ordered Ge$_{0.9}$Si$_{0.1}$ (R3m, rhombohedral), -1.5% isotropic strain within the (0001) plane / PBE / V/N 23 Å³/atom